Computed values

When the band of the Al-O stretch of OH bonded to two Al (mixed with the bend of OH bonded to two Al; motion of the slab's own bonds; the higher in wavenumber of 2 such; one mode per cell) at the reacting site after the step O-H* + MoOCl4 → O-MoOCl3* + HCl on surface-hydroxylated α-Al2O3(0001) with bridge-bonded OH at an areal density of 15.3 nm⁻² (cell area 1.4 nm²) is calculated with rev-vdW-DF2 (remark: the product may have lower forms), the mean length of the stretching bonds is 1.789 Å.

We ran HISS on the near-interfacial Fe-on-In defect (H added) in Al2O3 (amorphous) on In2O3(001) (bixbyite) (3.7 Å from interface 1, on the bixbyite In2O3 side) (remark: one site in one model; not checked against measurements) and found that its passivation reaction energy (negative if exothermic) exchanging atoms with H2 molecules (Fermi level at mid-gap of bixbyite In2O3) is -1.68 eV.

We ran ωB97M(2)//PBE0-D3(BJ) on the gas-phase reaction BBr3(PH3) → BBr3 + PH3 (remark: this method missed its lab check) and found that its bond dissociation enthalpy at 298 K is 45.0 kJ/mol.

We ran RPBE on rescaled r2SCAN geometries on cleavage through a sheet of Ir on Cu sites in the (111) plane of Cu (Fm-3m) (4.52 Ir per nm² or 1 per 4 primitive cells of the plane, neutral cell, cut between atomic planes 2.06 Å apart) (remark: not checked against measurements) and found that its change in the rigid work of separation per Ir atom (from the pure crystal's) is 0.38 eV, its peak traction (in rigid separation, estimated at r2SCAN's peak opening) is 20.4 GPa and its relative change in the peak traction (from the pure crystal's, estimated at r2SCAN's peak opening) is 17.5 %.